DFT results

1. Cu3Au-type InNi₃, +2% uniaxial deformation along [110], cell otherwise fixed: r2SCAN-L density of states N(E) averaged over approximately EF ± 0.2 eV 0.828 states/eV per atom, mean magnitude of the group velocity on the Fermi surface 2.646 10⁵ m/s, spin polarization near the Fermi level -63.08 %, maximum local spin moment 0.306 μB
2. Rb₂TeBr₄I₂ (space group C2/m), lattice fixed to that of K₂TeBr₄I₂: r²SCAN mean distance to the closest neighbouring atom 2.964 Å, average nearest-neighbor distance at the 5-coordinate Rb site 3.623 Å
3. NbS (space group P-6m2): PBEsol formation energy -1.1 eV per atom
4. Zr₂Si₃C₅ (space group I4̄m2): PBEsol (remark: without LO-TO splitting) top zone-centre optical mode 787 cm-1